formula	case	functional	remark	result
bare Cu(111) surface	H2O adsorbed on a full inhibitor layer of CF3COOH (bound by CF3COOH → C2O2F3* + ½ H2; 6.1 per nm²), 1.48 nm² cell	r2SCAN+rVV10	this method missed its lab check on layers' densities and losses; includes a rearrangement of the surface	molecular adsorption energy (negative if bound) -0.95 eV
a-HfO₂ (6.7 OH/nm²)	reaction O-H* + SiH3(nBu) → O-SiH2(nBu)* + H2 (SiH3(nBu) = butylsilane), 1.19 nm² cell	r2SCAN+rVV10	not checked against measurements; one patch of a glass that a learned potential made	reaction energy (from the separated reactants to the adsorbed products) -1.41 eV; reaction energy (from the separated reactants to the separated products) -1.33 eV; reaction energy (from the separated reactants to the separated products, with the surface annealed) -1.46 eV; desorption energy of the gaseous product 0.08 eV
bare Ru(0001) surface	inhibitor layer of imidazole (bound by imidazole → C3H3N2* + ½ H2), 1.57 nm² cell	rev-vdW-DF2//r2SCAN+rVV10	r2SCAN+rVV10 missed its lab check on layers' densities and losses; this form may be reached only by further steps	saturation coverage (until sites run out or further molecules gain over 1.5 eV less than the first) 4.4 molecules per nm²
bare W(110) surface	reaction HfCp(NMe2)3 → C11H22HfN3* + H* (by C-H scission; HfCp(NMe2)3 = (cyclopentadienyl)tris(dimethylamido)hafnium) at a full inhibitor layer of butyltrihydroxysilane (bound by Si(nBu)(OH)3 → SiC4H11O3* + ½ H2; 5.4 per nm²), 1.48 nm² cell, gas at 10 Pa	transition-state theory on rev-vdW-DF2//r2SCAN+rVV10	not checked against measurements; a surface atom is drawn up, over an unknown barrier; from a constrained structure, not a true saddle; its electronic state is in doubt; with estimated vibrations	log10 of the rate constant of the reaction from the adsorbed state in s⁻¹ (250 °C) -86.9
pristine TiN(100)	Mo(CO)6 adsorbed on a full inhibitor layer of diethyl sulfide (bound by Et2S → C2H5S* + C2H5*; 2.2 per nm²), less one molecule per cell,, 1.78 nm² cell	r2SCAN+rVV10	the inhibitors move aside, over an unknown barrier	shortest distance from the molecule's O to the surface's Ti 2.11 Å; shortest distance from the molecule's C to the surface's Ti 2.21 Å; height of the precursor's Mo above the undisturbed layer's top heavy atom 0.3 Å; net Bader charge of the adsorbed molecule -1.07 e
α-cristobalite SiO₂(101) slab terminated with OCH₃ at 4.9 groups/nm²	reaction OMe* + RuO4 → RuO4(OMe)* (bound by one of its O in the place of that OMe), 1.63 nm² cell	r2SCAN+rVV10	-	Ru-O distance at the transition state (a bond that the reaction forms) 2.01 Å; O-Si distance at the transition state (a bond that the reaction forms) 1.70 Å; O-Si distance at the transition state (a bond that the reaction breaks) 2.08 Å; lower bound on the transition state's imaginary frequency 64 cm-1
OH-terminated disordered RuO₂ layer on Ru(0001) at 3.8 OH/nm², modelling native ruthenium oxide	reaction Hf(NEtMe)4 → C12H31HfN4* + H* (by C-H scission; Hf(NEtMe)4 = tetrakis(ethylmethylamido)hafnium), 1.57 nm² cell	RPBE//r2SCAN+rVV10	not checked against measurements; its electronic state is in doubt; one patch of a glass that a learned potential made	reaction energy (from the separated reactants to the adsorbed products) 0.77 eV
amorphous Al₂O₃ (7.2 OH per nm²) that has undergone O-H* + MoOF₄ → O-MoOF₃* + HF	reaction MoOF3* + H2 → MoHF3(OH)*, 1.11 nm² cell, gas at 10 Pa	transition-state theory on HSE06-D3(BJ)//r2SCAN+rVV10	not checked against measurements; a lower path may exist; one patch of a glass that a learned potential made; the slab has a lower form; with estimated vibrations	log10 of the rate constant of the reaction from the adsorbed state in s⁻¹ (250 °C) -10.6
Mo(110) with a (2×1) array of threefold-coordinated O adatoms at a coverage of 0.5 ML	tricarbonyl(trimethylenemethane)ruthenium adsorbed on a full inhibitor layer of aniline (bound by aniline → C6H6N* + ½ H2; 3.9 per nm²), 1.82 nm² cell	optB88-vdW//r2SCAN+rVV10	not checked against measurements	molecular adsorption energy (negative if bound) -0.58 eV